DFT results

* Hf₂CuCs₃Te₁₀ (P1̄): r²SCAN+rVV10 hole mass (at 5° from [10−1]) 2.1 m_e, hole mass (at 6° from b) 3.7 m_e, hole mass (at 12° from [101]) 6.9 m_e
* AgCu₃ (P1̄): r2SCAN nearest neighbours (Cu–Cu) 2.51 Å, nearest neighbours (Cu–Ag) 2.61 Å
* Al₂IrBa (R3̄m): r2SCAN reflectance (450 nm) 43 %, reflectance (550 nm) 47 %, reflectance (633 nm) 55 %, reflectance (650 nm) 55 %
* SnGa₃Pt₄Y₂ (P4̄m2): r2SCAN interband ε2 (3 eV) 9.0, interband ε2 (5 eV) 7.4
* Nd6CdSi2S14 (P3): r2SCAN (remark: 4f levels left out) energy above hull 0.0 meV/atom, density 4.72 g/cm³
* Co₂ScGe₄ (Pnma): r2SCAN plasma frequency 2.94 eV, rms Fermi velocity 4.29 ×10⁵ m/s, resistivity times mean free path 25.5 ×10⁻¹⁶ Ω m², lowest plasma frequency 1.04 eV, highest plasma frequency 4.37 eV, resistivity times mean free path along best axis 12.2 ×10⁻¹⁶ Ω m²
* In₇Cu₂Ca₃ (R3̄m): r2SCAN reflectance (450 nm) 62 %, reflectance (550 nm) 63 %, reflectance (633 nm) 66 %, reflectance (650 nm) 66 %
* SrIr6In12 (R-3m): r2SCAN states at Fermi level with spin-orbit coupling 0.36 per eV per atom